DFT results

Within r2SCAN+rVV10, NpOCl (R-3m) is found to have a formation energy of -3.09 eV per atom. Within r2SCAN, YbCo3P2 (ytterbium cobalt phosphide) (Pmmn) is found to have a formation energy of -0.82 eV per atom. Within r2SCAN, LaPtSi (lanthanum platinum silicide) (P-6m2) is found to have a formation energy of -1.22 eV per atom. Cs3RbCd2Ge2 (Pm) was studied in r2SCAN, where its formation energy equals -0.20 eV per atom.